* Hf2CoP in P21/m, r2SCAN structure, axes b < a < c: HSE06 + Boltzmann transport with a constant mean free path (remark: not checked against measurements) orbital MR (B ⊥ I, Bλ = 100 T nm, three-axis average) 0.88 %, orbital MR (B ⊥ I, Bλ = 1000 T nm, three-axis average) 21 %, longitudinal orbital MR ratio [ρ(B) − ρ(0)]/ρ(0) at Bℓ = 100 T nm, three-axis mean 0.40 %, longitudinal orbital MR ratio [ρ(B) − ρ(0)]/ρ(0) at Bℓ = 1000 T nm, three-axis mean 7.8 %
* α-N4Si3, Au interstitial, under the most favourable growth conditions for the dopant, Δμ_Au = 0 eV relative to the elemental phase: r2SCAN with HSE06 band edges (remark: a lower state may be missing; not checked against measurements) E_f(q = +1, EF = E_VBM) 1.00 eV, E_f(q = 0, EF = E_VBM) 4.56 eV, E_f(q = -1, EF = E_VBM) 8.43 eV, E_f(q = -2, EF = E_VBM) 14.58 eV, E_f(q = -3, EF = E_VBM) 20.34 eV, midgap formation energy 4.07 eV